Calculated properties

Hf2ReCu (110) (space group Fm-3m, #225)
functional: DFT-r2SCAN
work function: 4.22 eV

NdRuGe (space group P4/nmm), (001) surface
functional: RPBE
RPBE ΔE_ads(*H): -0.01 eV
RPBE ΔE_ads(*N): 0.08 eV
ΔE_H* − ΔE_N* (RPBE): -0.089 eV

Ni2SbTe2 (space group P63/mmc), (0001) surface, slab: large
functional: RPBE
RPBE adsorption energy of COOH: 0.71 eV
RPBE adsorption energy of HCOO: 0.64 eV
DFT-RPBE adsorption energy of COOH relative to that of HCOO: 0.07 eV

AgTe5 (space group P-1)
functional: r²SCAN+D4
formation energy: 0.02 eV per atom

LaNi2In (001) (space group Pmma, #51)
functional: DFT-r2SCAN
remark: on (001), O next to La, H to In and La
r2SCAN H2O* dissociation barrier: 0.53 eV
r2SCAN TS energy for H2O dissociation relative to the gas-phase molecule and clean surface: -0.116 eV

TiZnGa2 (space group P4/mmm)
functional: DFT-r2SCAN
mean E_vac for a set of vacancies: 0.73 eV

pyrochlore cadmium pyrotantalate
functional: DFT-r2SCAN
total magnetic moment per atom: 0.00 μB/atom

MgNi4O8 (space group R3m, #160), element: Li
functional: r²SCAN+U
mean binding energy of lithium atoms in the host's interstices: 4.85 eV
average Li insertion potential vs. Li metal: 4.85 V
volume expansion upon Li insertion: 1.5 %
ΔE vs. competing phases (Li-filled host): 17 meV/atom

Mg3Rh5B2 (space group P4/mbm, #127)
functional: DFT-r2SCAN
bulk modulus B0: 163 GPa

LaCO (11-1) (space group C2/m, #12)
functional: DFT-r2SCAN
ionization potential: 5.52 eV

Nb3Sb (space group Pm-3n), (110) surface
functional: DFT-PBEsol
E_surf: 2.24 J m⁻²

Fe2TiSi (space group Fm-3m, #225)
functional: DFT-r2SCAN
V/N: 11.2 Å^3/atom

ScPtSi2 (space group Pnma, #62)
functional: DFT-r2SCAN
bulk modulus B0: 135 GPa

zircon-type lutetium orthovanadate (space group I4_1/amd, #141)
functional: r²SCAN+rVV10
density ρ: 6.32 g/cm3
decomposition energy (negative if stable): -209 meV/atom
E_coh: 6.75 eV per atom
experimental value: density 6.23 g/cm³ (zircon type)

BaGa2As2 (space group P2/m, #10)
functional: DFT-r2SCAN
ΔE for the lowest-energy site swap of two unlike atoms: 1.66 eV

Dy2Zr2N3 (space group C2/m, #12)
functional: DFT-r2SCAN
V/N: 15.4 Å^3/atom

double perovskite Nd2NiRuO6 (010), slab: large
functional: learned potential, on a structure that it relaxed and DFT didn't
MLIP adsorption energy of H (MLIP-relaxed structure, no DFT relaxation): -1.47 eV

ScPd2Au (001) (space group Pmmn, #59)
functional: r²SCAN+rVV10
work function: 4.79 eV

Sr5Al6 (space group P-6m2, #187)
functional: DFT-r2SCAN
formation energy: -0.26 eV per atom

Si19Te8 (space group R3c)
functional: G₀W₀@r²SCAN (with r²SCAN's spin-orbit coupling added)
theoretical G0W0+SOC direct band gap: 1.32 eV
theoretical offset of the smallest direct gap above the band gap in G0W0 with SOC: 0.00 eV

Ba3Mn2O8 (space group R-3m), (0001) surface
functional: DFT-r2SCAN
E_surf: 0.50 J m⁻²

Th2Mg3Cd (space group P63/mmc), (10-12) surface
functional: r²SCAN+rVV10
E_surf: 1.25 J m⁻²

ScAlO3 (space group Pm-3m)
functional: DFT-r2SCAN
bulk modulus B0: 224 GPa
experimental value: ScAlO3 (orthorhombic perovskite, Pnma): bulk modulus 232 GPa (298 K)

thallium pyrovanadate (Tl4V2O7) (space group P-3m1, #164), oxygen vacancy (Vac_{O})
functional: r²SCAN, against HSE06's band edges
EC − ED of the O vacancy: 1.06 eV
ionization energy of the deepest defect level, measured from the nearer band edge: 1.06 eV
acceptor ionisation energy (EA − EV): 2.63 eV